Calculated properties

optB88-vdW gives a Ti dopant on a Ta site in ZrTa2C3 (space group P-3m1, no. 164) (1 in 8) a density of states within about 0.4 eV of the Fermi level of 0.282 states/eV per atom.
DFT-PBE gives the (110) surface of CaGa2C2 (space group P2/m, no. 10) (10.2 Å film) a density of states within about 0.2 eV of the Fermi level of 0.240 states/eV per atom.